Computed values

Formula  Space group  System  Theory  Remark  Surface energy per unit area [J m⁻²]
Cs5SiAs3  P-62m  (10-10) face  DFT (r2SCAN)  perhaps lowered by a distortion  0.13
Cs4Te2Se3S  P1  (010) face  r2SCAN+rVV10  -  0.27
SrFe2O4  P21  (100) face  DFT (r2SCAN)  -  1.02
Cu3Ga  P63/mmc  (10-10) surface  DFT (r2SCAN)  -  1.25
FrPbF3  R3m  (10-11) face  r2SCAN+rVV10  -  0.22
LuCuZnAs2  P3m1  (0001) face  DFT (r2SCAN)  may be polar  0.65
Tc6GeSi  P4/mmm  (103) face  DFT (PBEsol)  -  2.53
Cs2MgSnTe4  C2/c  (11-1) face  r2SCAN+rVV10  -  0.26
Ge3SiS8  P-4  (001) face  r2SCAN+rVV10  -  0.67
TlHg3Cd3SnAs3Se12  R3  (11-20) face  r2SCAN+rVV10  may be polar  0.49
CsK2P  P63mc  (0001) surface, another cut  r2SCAN+rVV10  may be polar  0.38
CuAuAl2Te4  I-42m  (114) face  DFT (r2SCAN)  perhaps lowered by a distortion  0.35